Simulation summary

| Formula | System | Theory | Remark | Result |
|---|---|---|---|---|
| O interstitial near the amorphous HfO2/monolayer MoS2 interface | 0.0 Å into the monolayer MoS2 from interface 2, bonded to 1 Hf + 1 S at charge 0, bonded to 1 Hf + 1 S at charge -2 | HSE06+D3(BJ) | one site in one model; a metastable level; includes a wider rearrangement of the stack; not converged with the cell's size; this method missed its lab check | (0/-1) charge transition level above the VBM of monolayer MoS2 2.03 eV; (0/-1) transition level below the conduction band minimum of monolayer MoS2 0.09 eV; 0/-1 CTL referenced to the VBM of amorphous HfO2 2.94 eV; CTL (0/-1) depth below the a-HfO2 CBM 2.61 eV; (-1/-2) charge transition level above the VBM of monolayer MoS2 1.95 eV; (-1/-2) transition level below the conduction band minimum of monolayer MoS2 0.17 eV |
| an O dangling bond (backed by one Si) near the interface of amorphous SiO2 on monolayer MoS2 | 0.7 Å into the amorphous SiO2 from interface 2 | TASK | one site in one model; one charge is only metastable; includes a wider rearrangement of the stack; the defect moves or rebonds away from this site; the same calculation in HSE06 missed its lab check | (0/-1) charge transition level above the VBM of monolayer MoS2 -0.02 eV |